- Pm-3m HoTl(110) on Pnma La2TiO5(010): r2SCAN+rVV10 minimum atom–atom distance between film and substrate 2.17 Å, interface dipole potential 2.07 eV
- PtTe$_{2}$(0001) deposited on Sb$_{2}$TeSe$_{2}$(0001): r2SCAN+rVV10 minimum atom–atom distance between film and substrate 3.75 Å